Simulation summary

SrBiFeO4 in P21/m was studied in r2SCAN+U shifted to the HSE06 gap, where its long-wavelength refractive index equals 2.00, its clamped-ion dielectric permittivity ε(∞) equals 3.99, its index of refraction at 589 nm equals 2.06, its optical anisotropy Δn in the long-wavelength limit equals 0.063, its birefringence at a wavelength of 589 nm equals 0.069 and its Abbe value equals 20.
Within r2SCAN, Ba2Zn3In2 in C2/m is found to have a magnitude of the In quadrupole coupling constant of 124 MHz and a highest nuclear quadrupole resonance frequency of indium of 20.2 MHz.
Ti2Ni in I4/mcm was studied in r2SCAN, where its Ti-site Vzz equals -1.82 ×10²¹ V/m², its quadrupole asymmetry parameter for titanium equals 0.80, its magnitude of the Ti quadrupole coupling constant equals 10.9 MHz, its highest nuclear quadrupole resonance frequency of titanium equals 2.17 MHz, its Ni-site Vzz equals -0.30 ×10²¹ V/m² and its quadrupole asymmetry parameter for nickel equals 0.00.
Within r2SCAN, CoPt₉Zn₂ in P4/mmm, No. 123 is found to have a number of electrons in occupied 3d states per Co atom of 7.6, an occupied Co 3d band center relative to the Fermi level of -2.93 eV, a number of electrons in occupied 5d states per Pt atom of 9.0, an occupied Pt 5d band center relative to the Fermi level of -3.47 eV, a number of electrons in occupied 3d states per Zn atom of 10 and an occupied Zn 3d band center relative to the Fermi level of -7.16 eV.
Sr₂ZrIr₄Ge₃ in P4̄m2, No. 115 was studied in r2SCAN, where its density of states at the Fermi level equals 0.48 per eV per atom.
Mg₂HfZr₂ in I4/mmm, No. 139 was studied in r2SCAN, where its magnitude of the Zr quadrupole coupling constant equals 6.61 MHz and its highest nuclear quadrupole resonance frequency of zirconium equals 1.98 MHz.
RbCuAl(PO4)2 in P21/c was studied in r2SCAN+U, where its P–O nearest-neighbor distance equals 1.52 Å, its Al–O nearest-neighbor distance equals 1.79 Å, its Cu–O nearest-neighbor distance equals 1.92 Å and its Rb–O nearest-neighbor distance equals 2.96 Å.
Sr₄P in Fdd2, No. 43 was studied in r2SCAN+rVV10, where its magnetic moment on the phosphorus atom equals 0.04 μB.